Calculated properties

SCAN+rVV10 predicts that C4H4Cl2HgN2O (space group P21/c) (at 3 GPa) has an average electron effective mass of 1.59 m₀.